{"compound": "layered hexagonal MgMoN2", "method": "GGA-PBEsol", "lowest optical phonon frequency at Γ (imaginary shown as negative) [1/cm]": 121.7, "average ε∞": 11.51, "polarization-averaged long-wavelength refractive index": 3.392}
{"compound": "Zr2NbNi2", "space_group": "No. 71", "method": "PET-OMat-S (machine-learned potential)", "lowest optical phonon frequency at Γ (imaginary shown as negative) [1/cm]": 89.22}
{"compound": "V5Zn", "space_group": "No. 65", "method": "PET-MAD-S 1.6 (machine-learned potential)", "lowest optical phonon frequency at Γ (imaginary shown as negative) [1/cm]": 109.1}
{"compound": "PbSn2ZnTe4", "space_group": "No. 12", "method": "GGA-PBEsol", "lowest optical phonon frequency at Γ (imaginary shown as negative) [1/cm]": -34.44}
{"compound": "WCrN", "space_group": "No. 129", "method": "HSE12s", "lowest optical phonon frequency at Γ (imaginary shown as negative) [1/cm]": 102.4}
{"compound": "Y3GaN", "space_group": "Pm-3m", "method": "GGA-PBEsol", "lowest optical phonon frequency at Γ (imaginary shown as negative) [1/cm]": 108.2, "electron-phonon coupling parameter": 0.228, "electron mean free path at room temperature [nm]": 9.338}
{"compound": "RbCdClBr2", "space_group": "No. 11", "system": "biaxially strained by +0.75% in the (001) plane", "method": "GGA-PBEsol", "lowest optical phonon frequency at Γ (imaginary shown as negative) [1/cm]": 35.90, "average ε∞": 3.330, "polarization-averaged long-wavelength refractive index": 1.825}
{"compound": "SrPt2ZnAl", "space_group": "I-4m2", "method": "MACE-MPA-0 (machine-learned potential)", "lowest optical phonon frequency at Γ (imaginary shown as negative) [1/cm]": 77.34}
{"compound": "CClF3", "space_group": "No. 36", "system": "external pressure of 6 GPa", "method": "rVV10", "lowest optical phonon frequency at Γ (imaginary shown as negative) [1/cm]": 63.65}
{"compound": "Sc4Bi2AsTe", "space_group": "No. 65", "method": "r²SCAN", "lowest optical phonon frequency at Γ (imaginary shown as negative) [1/cm]": 66.52}
{"compound": "ZnGa2ZrN4", "space_group": "No. 82", "method": "GGA-PBEsol", "lowest optical phonon frequency at Γ (imaginary shown as negative) [1/cm]": 164.4, "average ε∞": 6.821, "polarization-averaged long-wavelength refractive index": 2.612, "ne − no": -0.046}
{"compound": "PdAuAgIn", "space_group": "No. 119", "system": "biaxially strained by -1.2% in the (100) plane", "method": "r²SCAN", "lowest optical phonon frequency at Γ (imaginary shown as negative) [1/cm]": 89.51}
{"compound": "Sc2HfPd", "space_group": "No. 123", "method": "GGA-PBEsol", "lowest optical phonon frequency at Γ (imaginary shown as negative) [1/cm]": 102.3, "ρph(300 K) in the ab plane [μΩ·cm]": 35.20, "phonon-limited resistivity along the c axis at room temperature [μΩ·cm]": 73.90, "electron-phonon coupling parameter": 0.832, "electron mean free path at room temperature [nm]": 2.846}
{"compound": "Zn5S2SeTe2", "space_group": "No. 160", "system": "+1% axial strain in the [1-100] direction", "method": "r²SCAN", "lowest optical phonon frequency at Γ (imaginary shown as negative) [1/cm]": 34.72}
{"compound": "Pt2Al", "space_group": "No. 36", "method": "HSE", "lowest optical phonon frequency at Γ (imaginary shown as negative) [1/cm]": 32.88}
{"compound": "cinnabar-type HgSe", "method": "r2SCAN+D3(BJ)", "lowest optical phonon frequency at Γ (imaginary shown as negative) [1/cm]": 29.97}
{"compound": "Ga2InAs3", "space_group": "P3m1", "method": "r²SCAN", "lowest optical phonon frequency at Γ (imaginary shown as negative) [1/cm]": 46.52, "lattice thermal conductivity (κxx + κyy + κzz)/3 at room temperature [W/m·K]": 20.33, "κph(300 K) perpendicular to the c axis [W/m·K]": 21.98, "c-axis lattice thermal conductivity at room temperature [W/m·K]": 17.03, "directionally averaged lattice thermal conductivity at room temperature without isotope scattering [W/m·K]": 20.55}
{"compound": "Ca4Si2Se7S", "space_group": "No. 6", "method": "GGA-PBEsol", "lowest optical phonon frequency at Γ (imaginary shown as negative) [1/cm]": 38.43, "average ε∞": 6.301, "polarization-averaged long-wavelength refractive index": 2.510}
{"compound": "Sc2CF2", "space_group": "No. 166", "system": "biaxially strained by +2.25% in the (0001) plane", "method": "r2SCAN+D3(BJ)", "lowest optical phonon frequency at Γ (imaginary shown as negative) [1/cm]": 169.2}
{"compound": "Nb3Pt4", "space_group": "No. 139", "method": "HSE", "lowest optical phonon frequency at Γ (imaginary shown as negative) [1/cm]": 67.39}
{"compound": "BaGaH5", "space_group": "P21", "method": "r²SCAN", "lowest optical phonon frequency at Γ (imaginary shown as negative) [1/cm]": 15.13, "average ε∞": 3.710, "polarization-averaged long-wavelength refractive index": 1.926}
{"compound": "TaNb2Se6H3", "space_group": "No. 8", "method": "rVV10", "lowest optical phonon frequency at Γ (imaginary shown as negative) [1/cm]": 116.6}
{"compound": "KRbNaBiF6", "space_group": "No. 216", "method": "r²SCAN", "lowest optical phonon frequency at Γ (imaginary shown as negative) [1/cm]": -87.52}
{"compound": "Cs2Hg3Ti2S8", "space_group": "P-1", "method": "r²SCAN", "lowest optical phonon frequency at Γ (imaginary shown as negative) [1/cm]": 17.89}